DFT results

## bcc Ta(110) / MnP-type NiSi(010) junction, stacking from bottom to top, 11:3 coincidence cell, strain ≤ 0.8%, close-packed rows rotated by 7° from one crystal to the next
RPBE results
remark: the same calculation in r2SCAN missed its lab check; an idealized interface; a lower structure may exist
W_adh, NiSi on Ta: 3.46 J m-2

## non-crystalline HfO2 with 6.7 surface OH groups per square nanometer, reaction O-[C3H9Si]* + MoO2Cl2 → O-MoOCl2(O[C3H9Si])* at a full inhibitor layer of (dimethylamino)trimethylsilane (bound by SiMe3(NMe2) + H* → SiC3H9* + C2H7N; 2.5 per nm²), less one molecule per cell,, cell footprint 1.19 nm², gas pressure set to 10 Pa
transition-state theory on HSE06-D3(BJ)//r2SCAN+rVV10 results
remark: not checked against measurements; one patch of a glass that a learned potential made; with estimated vibrations
common logarithm of the net per-site reaction rate in s⁻¹ at 250 °C, competition from other reactions ignored: -8.9
common logarithm of the net per-site reaction rate in s⁻¹ at 400 °C, competition from other reactions ignored: -5.6
common logarithm of the net per-site reaction rate in s⁻¹ at 550 °C, competition from other reactions ignored: -5.0

## amorphous Ga-Zn oxide (Ga:Zn = 1:1), O atom (bonded to 1 Ga and 2 Zn; 2.89 Å from the defect) at interstitial H (charge -1; as H on metal; nearest metals Ga at 1.6 Å, Zn at 2.4 Å, Ga at 3.0 Å, Ga at 3.2 Å and Zn at 3.3 Å)
r2SCAN results
remark: not checked against measurements; a learned potential made the glass; usually not the lowest form at this charge; without the cell's charged background, about 0.2 eV higher per unit of positive charge; with the core hole its sign may differ
O 1s binding energy shift in the initial-state approximation, relative to the O mean in the pristine film: -0.32 eV
initial-state contribution to the O 1s binding energy shift, referenced to the same atom with no defect present: 0.10 eV

## OSG (SiCOH) with one methyl group per Si atom (modeled as Si22C22O33H66), one Ar atom, min.-energy site, 1 cell, d(center–nearest atom) = 2.87 Å in pristine glass, min. contact d(Ar···H) = 2.94 Å
r2SCAN+rVV10 results
remark: not checked against measurements; the glass is a bond-switching model
insertion energy (from the gas phase, negative when bound): -0.21 eV
ZPE term in the dissolution energy: 0.01 eV

## MoP4 (C2/c, no. 15)
rev-vdW-DF2 results
remark: not checked against measurements
heat of formation at 298 K from solid molybdenum and black phosphorus, with harmonic phonons: -0.360 eV atom⁻¹

## Y-doped rocksalt GaN with 33.3% of the cation sites substituted, relaxed lattice parameters and positions (zero stress), one Ga32Y16N48 SQS, no configurational averaging
PBEsol results
remark: the same calculation in r2SCAN+rVV10 missed its lab check
energy referenced to the wurtzite polymorph: 373.4 meV per formula unit

## gaseous Pt(C2H4)(CO)2, name: dicarbonyl(ethylene)platinum
ωB97M-V//ωB97X-D3(BJ) results
energy of the relaxed cation relative to the cation at the neutral geometry: -0.91 eV
energy change on structural relaxation of the anion after vertical electron attachment: -0.09 eV

## O-atom loss on electron ionization of gaseous GeOF (products: GeF⁺ + O + 2 e⁻)
r2SCAN-D4//ωB97X-D3(BJ) results
remark: not checked against measurements
0 K thermochemical limit for the reaction: 11.91 eV

## Cr-doped m-HfO2 (P21/c), 6.25 cat% Cr, with 1.56% compensating O vacancies, relaxed lattice parameters and positions (zero stress), one Hf30Cr2O63 SQS, no configurational averaging
HSE06 results
remark: not checked against measurements
shortest pseudocubic lattice parameter: 5.121 Å
intermediate pseudo-cubic cell parameter: 5.146 Å
longest pseudocubic axis: 5.306 Å

## non-crystalline Al2O3 with 7.2 surface OH groups per square nanometer, reaction O-H* + Ru(EtCp)2 → O-Ru(EtCp)* + EtCpH (Ru(EtCp)2 = bis(ethylcyclopentadienyl)ruthenium) at a full inhibitor layer of ethanol (bound by EtOH + OH* → C2H5O* + H2O; 5.4 per nm²), less one molecule per cell,, cell footprint 1.11 nm², gas pressure set to 10 Pa
transition-state theory on rev-vdW-DF2//r2SCAN+rVV10 results
remark: not checked against measurements; no saddle was found; one patch of a glass that a learned potential made; the products lie above the transition state; the slab has a lower form; with estimated vibrations
common logarithm of the net per-site reaction rate in s⁻¹ at 150 °C, competition from other reactions ignored: -24.8
common logarithm of the net per-site reaction rate in s⁻¹ at 250 °C, competition from other reactions ignored: -20.5
common logarithm of the net per-site reaction rate in s⁻¹ at 350 °C, competition from other reactions ignored: -17.6

## a Si dangling bond (backed by two C and one N) near the interface of nitrided SiO2 on 4H-SiC(11-20), 0.6 Å into the 4H-SiC from interface 1, total charge 0, reaction: Si-H + HF → Si-F + H2
r2SCAN + transition-state theory with a kT/h prefactor results
remark: one path at one site in one model; not checked against measurements
log10(k_forward [s⁻¹]), ZPE included, at 125 °C: -0.7
log10(k_forward [s⁻¹]), ZPE included, at 400 °C: 5.1

## In(CH3)3 + CH3 → In(CH2)(CH3)2 + CH4 (abstraction, gas phase)
PW6B95-D3(BJ)//ωB97X-D3(BJ) results
remark: the same calculation in ωB97M-V missed its lab check on activation energies
enthalpy barrier at 298 K with respect to the free reactants on the doublet potential energy surface: 39.5 kJ/mol

## amorphous SiBCN network in which 8% of the atoms are hydrogen (simulation cell Si28B24N54C8H10), reaction Si-C + HBr → Si-Br + H-C of one molecule with one Si-C bond, at one 1.77 Å bond picked for a low product, with the attacked Si bonded to 2 N and 1 C, and the leaving C to 1 B and 2 Si at angles of 110° and 117° to the bond, in the product
r2SCAN+rVV10 results
remark: the glass is a bond-switching model; other bonds change too; the molecule splits at another bond first; the attacked bond doesn't fully break
Si–C distance (attacked atom to leaving atom): 1.89 Å
Si–Br distance (attacked atom to the molecule's Br): 2.30 Å
Br(molecule)–H(transferred) distance: 3.54 Å
C(leaving)–H(transferred) distance: 1.10 Å

## hexagonal La2O3, point defect Mn_La, total magnetization (μB): 4 for q = 0, 5 for q = -1
HSE06 results
remark: a lower electronic state was found; the host also self-traps holes; such energies were too low in their lab check
vertical emission energy for radiative capture of a hole by the defect in charge state -1: 0.41 eV
vertical absorption energy for exciting a valence band electron to the defect at charge 0: 4.79 eV

## the reaction SiHCl3* → SiCl3* + H* on Ru(0001)
rev-vdW-DF2 results
remark: it probably has a faster way to split; the saddle is mainly another motion than the bond's breaking
Si-H bond length in the transition state (breaking bond): 1.48 Å
absolute value of the transition-state imaginary frequency, frozen slab: 25 cm-1
net adsorbate charge at the transition state from Bader analysis: -0.01 e
change in forward activation energy on including zero-point energy: 0.00 eV

## a-Ga-Zn-O (cation ratio Ga:Zn = 5:1), O atom (bonded to 2 Ga and 1 Zn at 1.79 to 2.05 Å), quenched, defect-free, sample ID 2
HSE06 on r2SCAN geometries results
remark: such values missed their lab check; a learned potential made the glass
¹⁷O C_Q: 5.45 MHz

## amorphous Ga2O3 (a-Ga2O3), Ga atom (bonded to 5 O at 1.87 to 1.98 Å) (the lower in coupling of 2 such), quenched, defect-free, sample ID 4
r2SCAN with semicore states results
remark: such values missed their lab check; a learned potential made the glass; the sign means little, as η is near 1
⁷¹Ga quadrupole coupling constant (C_Q): -11.2 MHz

## gaseous MoOBr2
r2SCAN-D4//PBE0-D3(BJ) results
energy of the broken-symmetry singlet relative to the triplet: 16.8 kJ/mol

## methylated amorphous SiO2 (a model of SiOCH), with 2.8 Si-CH3 and 1.4 OH per nm², reaction OH* + Si(OH)(OtBu)3 → C12H27O4Si* + H2O (Si(OH)(OtBu)3 = tris(tert-butoxy)(hydroxy)silane), 1.45 nm² cell
optB88-vdW//r2SCAN+rVV10 results
remark: r2SCAN+rVV10 missed its lab check on barriers; one patch of a glass that a learned potential made; the slab may have a lower form
surface reaction barrier starting from the adsorbed state: 1.52 eV
ETS relative to the separated reactants: 0.15 eV

## threefold-coordinated N with a dangling bond (bonded to three Ga) near SiO2/GaN interfaces on polar GaN faces, 0.8 Å into the GaN from interface 2, the N face, (000-1), of GaN against SiO2, total charge +1, reaction: N-H + H on an anion → bare N + H2
HISS results
remark: one path at one site in one model; not checked against measurements
energy of the initial structure minus the summed energies of a lone neutral dangling bond, a gas-phase H2 molecule and a hole at the GaN VB maximum: -5.33 eV

## TaC (Fm-3m, no. 225), (110) facet, bulk cleaved between layers separated by 1.58 Å, 15.8 Å slab with Ta and C in each terminating layer, 1×1 in-plane cell, outermost C after relaxation
r2SCAN results
remark: may depend on the slab's thickness; r2SCAN probably overstates the clean faces' magnetism
outward displacement from the ideal bulk position: 0.01 Å
magnitude of the lateral shift from the unrelaxed bulk position: 0.00 Å
Bader charge: -1.66 e
d_min(C-Ta): 2.158 Å

## famatinite Cu3SbS4, r2SCAN-optimized geometry
r2SCAN + spin-orbit coupling + Boltzmann transport with a constant mean free path results
remark: the same calculation in r2SCAN missed its lab check; it has a gap, or nearly one, in some functional, so may be no metal; the mean Hall coefficient's sign depends on the scattering that is assumed
weak-field ordinary Hall coefficient at 295 K with the magnetic field along the a axis: 22.8 ×10⁻¹⁰ m³/C
weak-field ordinary Hall constant at 295 K for a c-axis field (positive if hole-like): -9.05 ×10⁻¹⁰ m³/C
orientationally averaged weak-field ordinary Hall coefficient at 295 K: 12.2 ×10⁻¹⁰ m³/C

## electron-attachment-induced cleavage of vapor-phase GeFCl2 into neutral GeCl2 and the atomic fluorine anion
PBE0-D3(BJ)//ωB97X-D3(BJ) results
remark: not checked against measurements
0 K thermochemical limit for the reaction: -0.08 eV

## amorphous In-Ga oxide (In:Ga = 1:1), O atom (of a hydroxyl; neighbours Ga at 2.04 Å (which has 5 O), In at 2.09 Å (6 O); H at 0.982 Å; 0.98 Å from the defect) at interstitial H (charge +1; as a hydroxyl; nearest metals In at 2.7 Å, Ga at 2.7 Å, In at 2.7 Å, Ga at 2.8 Å and In at 2.9 Å), 1 eV broadening, energy scale calibrated to ZnO's measured peak
LAK with a full core hole on r2SCAN geometries results
remark: not checked against measurements; a learned potential made the glass; includes a lasting rearrangement of the glass
maximum cross-section σ_max of the 1st of 2 O K-edge absorption peaks: 0.97 Mb
O K-edge XANES peak height (absolute cross section, 2nd of 2 peaks): 1.19 Mb